Calculated properties

formula & case & method & remark & result \\
\hline
P21/c-phase ZrO2 with an uncompensated oxygen-vacancy concentration of 1.56% of oxygen sites & unstrained Zr32O63 supercell & r²SCAN+rVV10 & - & unit-cell angle β 99.1 deg; crystal volume per cation-sublattice site 34.95 Å^3 \\
single copper adatom on the silicon (100)-(2×1) surface with one chlorine atom bonded to every dimer atom & - & HSE06//r²SCAN+rVV10 & the same calculation in r2SCAN+rVV10 missed its lab check on barriers; the adatom is metastable, as it's lower once it enters or rearranges the surface; may depend on the cell and k-mesh & E_d (hopping, easiest direction) 0.236 eV \\
hydrogen outdiffusion at silicon-terminated tetragonal WSi2(112) & hydrogen overlayer of 9.7 atoms/nm² (8 per cell), most loosely bound atom migrating from its most stable interstitial site in the top 2.15 Å to its most stable adsorption site, others left adsorbed & BEEF-vdW on rescaled rev-vdW-DF2 geometries & not checked against measurements & ZPE-uncorrected overall barrier 0.46 eV \\
MeCp overlayer on Ir(211) & 1.09 nm² surface supercell & optB88-vdW//rev-vdW-DF2 & not checked against measurements & E_form per adsorbate (mean, 0.9 nm⁻², reference states CH4(g), H2(g)) 3.64 eV; E_form per adsorbate (mean, 1.8 nm⁻², reference states CH4(g), H2(g)) 3.77 eV; E_form per adsorbate (mean, 2.7 nm⁻², reference states CH4(g), H2(g)) 4.03 eV \\